Calculated properties

sapphire (Al₂O₃), Ga atom occupying an Al lattice site paired with a Cl atom occupying an O lattice site, charge state +2, total spin 1/2, approximate point group C1 / r²SCAN on HSE06 geometries / integrated spin density summed over all Al sites: -0.02 electrons / integrated spin density summed over all Cl sites: 0.01 electrons / integrated spin density summed over all Ga sites: 0.00 electrons / integrated spin density summed over all O sites: 1.01 electrons
AlN, Ca atom occupying an Al lattice site paired with a B atom occupying an Al lattice site, net charge +1, spin quantum number 1, approx. C1 local symmetry / r²SCAN on HSE06 geometries / integrated spin density summed over all Al sites: 0.00 electrons / integrated spin density summed over all B sites: 0.00 electrons / integrated spin density summed over all Ca sites: 0.05 electrons / integrated spin density summed over all N sites: 1.96 electrons
m-HfO₂, La atom occupying a Hf lattice site paired with an Al atom occupying a Hf lattice site, charge state -1, total spin 1/2, approximate point group C1 / r²SCAN on HSE06 geometries (remark: this charge is never the stable one) / integrated spin density summed over all Al sites: 0.00 electrons / integrated spin density summed over all Hf sites: -0.02 electrons / integrated spin density summed over all La sites: 0.01 electrons / integrated spin density summed over all O sites: 1.01 electrons